Computed values

r2SCAN on r2SCAN+rVV10 geometries gives a surface O atom (bonded to Si, and to Sn of the adsorbate; 0.4 Å below the adsorbate-free surface's top heavy atom) beside the adsorbed product of the step O-Sn(NMe2)3* + H2O → O-Sn(NMe2)2(OH)* + HNMe2 (earlier: Sn(NMe2)4 binds at O-H and loses NMe2 as HNMe2) on SiO2(101) (α-cristobalite, single SiOH: 4.9 nm⁻²) (coverage 0.61 per nm²) (remark: the product may have lower forms) an atoms-in-molecules (AIM) charge on O in the ground state of -1.49 e and a net Bader charge of the core-ionized oxygen atom, core-hole charge included of -0.85 e.